DFT results

DFT (PBEsol) predicts that diffusion of the pair of substitutional O and a vacancy on N sites in bulk rock-salt TiN (remark: not checked against measurements) has a migration barrier of 3.36 eV.
DFT (PBEsol) gives diffusion of the Si self-interstitial along the coincidence interface of B20 CoSi(001) with Ti-terminated TiN(111) (matched at 6:15 surface cells, rotated by 0°, TiN strained by 1.5% and -2.4%) (remark: the same calculation in r2SCAN missed its lab check; an idealized interface; not relaxed in its magnetic state; the interface was relaxed in a higher electronic state) a migration barrier (along [100]) of 1.74 eV and a migration barrier (along [010]) of 1.74 eV.
optB86b-vdW on r²SCAN geometries gives Ag migration by the vacancy mechanism in Ru in P63/mmc (on Ru's site, paired with a vacancy of Ru) (remark: not checked against measurements) a migration barrier (within the (001) plane) of 2.28 eV, a upper bound on the migration barrier (in all three dimensions) of 2.30 eV, a top of the highest hop in which the guest moves (above the lowest guest-vacancy pair) of 1.40 eV and a solute-vacancy binding energy (positive if they attract) of 0.41 eV.
optB86b-vdW on r²SCAN geometries gives Pt migration by the vacancy mechanism in ZrN in Fm-3m (on N's site, paired with a vacancy of N) (remark: not checked against measurements; activation energies built on it missed their lab check) a migration barrier (in all three dimensions) of 3.49 eV and a top of the highest hop in which the guest moves (above the lowest guest-vacancy pair) of 2.94 eV.
DFT (PBEsol) gives diffusion of interstitial O in GaN (path: the lowest for long-range travel within one plane, charge 0) (remark: not checked against measurements) a migration barrier of 1.62 eV.
DFT (r2SCAN) gives Ru diffusion by exchange with a vacancy in TaSi2 in P6_222 (substituting for Ta, as a complex with a vacant Ta site) (remark: not checked against measurements; an upper bound; activation energies built on it missed their lab check) a migration barrier (along [001]) of 6.00 eV, a upper bound on the migration barrier (in all three dimensions) of 6.18 eV and a top of the highest hop in which the guest moves (above the lowest guest-vacancy pair) of 4.35 eV.
DFT (r2SCAN) gives diffusion of interstitial Ga in monoclinic ZrO2 (path: the lowest for long-range travel along one line, charge +1) (remark: not checked against measurements) a migration barrier of 2.66 eV.
optB86b-vdW on r²SCAN geometries gives Cu diffusion by exchange with a vacancy in Ti3SiC2 in P6_3/mmc (substituting for Si, as a complex with a vacant Si site) (remark: not checked against measurements; activation energies built on it missed their lab check) a migration barrier (within the (001) plane) of 0.81 eV and a top of the highest hop in which the guest moves (above the lowest guest-vacancy pair) of 0.44 eV.
DFT (r2SCAN) gives diffusion of interstitial Cu in Ti2AlC in P6_3/mmc (remark: not checked against measurements) a migration barrier (within the (001) plane) of 0.64 eV, a upper bound on the migration barrier (in all three dimensions) of 6.74 eV and a solution energy at the highest saddle (against bulk Cu) of 0.90 eV.
optB86b-vdW on r²SCAN geometries gives Ru migration by the interstitial mechanism in Nb2N in P-31m (remark: not checked against measurements; a lower, disordered structure isn't counted) a migration barrier (within the (001) plane) of 0.42 eV, a migration barrier (in all three dimensions) of 1.38 eV and a solution energy at the highest saddle (against bulk Ru) of 6.26 eV.
DFT (PBEsol) gives diffusion of interstitial P in GaAs (path: the lowest for long-range travel, charge +1) a migration barrier of 0.53 eV.
DFT (r2SCAN) gives Pt diffusion by exchange with a vacancy in Ti2N in P4_2/mnm (substituting for Ti, as a complex with a vacant Ti site) (remark: not checked against measurements; activation energies built on it missed their lab check) a migration barrier (within the (001) plane) of 2.24 eV, a upper bound on the migration barrier (in all three dimensions) of 2.26 eV and a top of the highest hop in which the guest moves (above the lowest guest-vacancy pair) of 0.93 eV.
RPBE on r²SCAN geometries predicts that Cu diffusion by exchange with a vacancy in WC in P-6m2 (substituting for C, as a complex with a vacant C site) (remark: not checked against measurements; activation energies built on it missed their lab check) has a migration barrier (within the (001) plane) of 2.50 eV, a upper bound on the migration barrier (in all three dimensions) of 4.98 eV and a top of the highest hop in which the guest moves (above the lowest guest-vacancy pair) of 0.59 eV.
DFT (PBEsol) predicts that the Ni-site vacancy at the Si-terminated surface of the MnP-type NiSi(101) slab (most stable rearrangement of the surface atoms found with 1×1 periodicity) (remark: the same calculation in r2SCAN missed its lab check on pure metals' adatoms; a lower path may exist; may depend on the cell's size; this form of the face wouldn't be stable in equilibrium) has a migration barrier (along [010]) of 1.77 eV and a migration barrier (across [010]) of 2.39 eV.
RPBE predicts that molybdenum-on-silicon-site plus silicon monovacancy pair in Mo5Si3 in I4/mcm (remark: the same calculation in r2SCAN missed its lab check on diffusion in compounds; a lower path may exist) has a migration barrier (in the basal plane) of 3.87 eV, an activation energy of diffusion, formation plus migration (in the basal plane, stoichiometric crystal at 300 °C) of 6.14 eV and a migration barrier counted from the lowest metastable state on its path (in the basal plane) of 3.23 eV.
DFT (PBEsol) gives diffusion of interstitial Ag in InGaZnO4 in P2/m (with its cations ordered, path: the lowest for long-range travel along one line, charge +1) (remark: not checked against measurements) a migration barrier of 0.36 eV.
RPBE gives the Va_Si defect in ZrSi in Cmcm (remark: the same calculation in r2SCAN missed its lab check on diffusion in compounds; a lower path may exist) a migration barrier (along b) of 4.76 eV and an activation energy of diffusion, formation plus migration (along b, stoichiometric crystal at 300 °C) of 6.86 eV.
HSE06 on r²SCAN geometries gives diffusion of interstitial Cu in TaC in Fm-3m (remark: not checked against measurements; a hybrid on so coarse a k-mesh is unreliable in a metal) a migration barrier (in all three dimensions) of 2.45 eV.
RPBE gives the Va_Ir defect in Ir in Fm-3m (remark: the same calculation in r2SCAN missed its lab check on diffusion in compounds, but not in pure metals) a migration barrier of 2.51 eV and an activation energy of diffusion, formation plus migration of 4.05 eV.
DFT (PBEsol) predicts that the Si adatom on Hf-terminated CuAl2-type Hf2Si(110) (top atoms shifted to the lowest form found in the cut's own cell) (remark: the same calculation in r2SCAN missed its lab check on pure metals' adatoms; this form of the face wouldn't be stable in equilibrium; the path runs obliquely to this direction) has a migration barrier (along [1-1-1]) of 1.07 eV, an activation energy of diffusion, formation plus migration (along [1-1-1], stoichiometric crystal at 300 °C) of 1.36 eV, a migration barrier (across [1-1-1]) of 1.07 eV and an activation energy of diffusion, formation plus migration (across [1-1-1], stoichiometric crystal at 300 °C) of 1.36 eV.
optB86b-vdW on r²SCAN geometries gives Al diffusion by exchange with a vacancy in Ti2CN in I4_1/amd (ordered alloy, substitutional on the Ti site, paired with a Ti vacancy) (remark: not checked against measurements; activation energies built on it missed their lab check) a migration barrier (in all three dimensions) of 4.25 eV and a top of the highest hop in which the guest moves (above the lowest guest-vacancy pair) of 2.50 eV.
DFT (r2SCAN) gives diffusion of the Sc self-interstitial along the coincidence interface of Al3Sc(111) with Si-terminated 3C-SiC(111) (4:13 surface unit cells, twist angle 13.9°, in-plane strain in SiC of 4.1% and 4.1%) (remark: this method missed its lab check; an idealized interface; the defect's lowest form includes an antisite, and might come apart; a path might leave an antisite behind; may depend on the cell's width) a migration barrier (along [10-1]) of 1.92 eV, a migration barrier (along [-12-1]) of 1.92 eV, a migration barrier in the easiest direction minus the bulk's of 1.12 eV and a migration barrier in the easiest direction minus the bulk's, plus the segregation energy of -1.32 eV.
RPBE predicts that interstitial La in LaSi2 in I41/amd (remark: the same calculation in r2SCAN missed its lab check on diffusion in compounds; its lowest form is La on Si's site plus Si interstitial; a lower path may exist) has a migration barrier (in the basal plane) of 0.97 eV, an activation energy of diffusion, formation plus migration (in the basal plane, stoichiometric crystal at 300 °C) of 7.57 eV, a migration barrier counted from the lowest metastable state on its path (in the basal plane) of 0.20 eV, a migration barrier (along c) of 1.25 eV, an activation energy of diffusion, formation plus migration (along c, stoichiometric crystal at 300 °C) of 7.86 eV and a migration barrier counted from the lowest metastable state on its path (along c) of 1.12 eV.
DFT (r2SCAN) predicts that the Si_i defect in HfSi2 in Cmcm (remark: this method missed its lab check on diffusion in compounds) has a migration barrier (along a) of 0.80 eV, an activation energy of diffusion, formation plus migration (along a, stoichiometric crystal at 300 °C) of 4.34 eV, a migration barrier (along b) of 1.37 eV, an activation energy of diffusion, formation plus migration (along b, stoichiometric crystal at 300 °C) of 4.92 eV, a migration barrier (along c) of 0.84 eV and an activation energy of diffusion, formation plus migration (along c, stoichiometric crystal at 300 °C) of 4.38 eV.
DFT (PBEsol) gives diffusion of the Mo self-interstitial along the (112)[1-10] symmetric tilt grain boundary in C11b MoSi2 (remark: not checked against measurements) a migration barrier (along [1-10]) of 2.41 eV.
HSE06 on r²SCAN geometries predicts that Ni diffusion by exchange with a vacancy in Mo2C in Pbcn (replacing molybdenum, paired with a molybdenum vacancy, with a < c < b) (remark: not checked against measurements; a lower path may be missing; a hybrid on so coarse a k-mesh is unreliable in a metal; activation energies built on it missed their lab check) has a migration barrier (along [001]) of 3.14 eV.
DFT (PBEsol) gives diffusion of the Si self-interstitial along the Σ3 (111)[1-10] symmetric tilt grain boundary in fluorite NiSi2 (remark: not checked against measurements) a migration barrier (along [1-10]) of 0.76 eV and a migration barrier (along [11-2]) of 0.76 eV.
DFT (r2SCAN) predicts that the Al adatom on Al/Ni-terminated D513 Ni2Al3(01-11) (unreconstructed surface, lowest-energy termination) (remark: this method missed its lab check on pure metals' adatoms; this ideal face wouldn't be stable in equilibrium) has a migration barrier (along [100]) of 0.49 eV, an activation energy of diffusion, formation plus migration (along [100], stoichiometric crystal at 300 °C) of 0.77 eV, a migration barrier (across [100]) of 0.70 eV and an activation energy of diffusion, formation plus migration (across [100], stoichiometric crystal at 300 °C) of 0.97 eV.
RPBE on r²SCAN geometries predicts that Ru diffusion by exchange with a vacancy in VN in P-6m2 (substituting for N, as a complex with a vacant N site) (remark: not checked against measurements; an upper bound; a lower path may be missing; activation energies built on it missed their lab check) has a migration barrier (within the (001) plane) of 3.38 eV.
DFT (r2SCAN) gives Ti migration by the vacancy mechanism in Ta in Im-3m (on Ta's site, paired with a vacancy of Ta) (remark: not checked against measurements) a migration barrier (in all three dimensions) of 0.80 eV, a top of the highest hop in which the guest moves (above the lowest guest-vacancy pair) of 0.57 eV and a solute-vacancy binding energy (positive if they attract) of 0.18 eV.
optB86b-vdW on r²SCAN geometries gives Nb migration by the vacancy mechanism in Nb4N3 in I4/mmm (self-diffusion) (remark: not checked against measurements; activation energies built on it missed their lab check) a migration barrier (within the (001) plane) of 3.06 eV and a upper bound on the migration barrier (in all three dimensions) of 4.22 eV.
optB86b-vdW on r²SCAN geometries predicts that Ti diffusion by exchange with a vacancy in Al3Sc in Pm-3m (substituting for Al, as a complex with a vacant Al site) (remark: not checked against measurements; an upper bound; activation energies built on it missed their lab check) has a migration barrier (in all three dimensions) of 1.12 eV and a top of the highest hop in which the guest moves (above the lowest guest-vacancy pair) of 0.88 eV.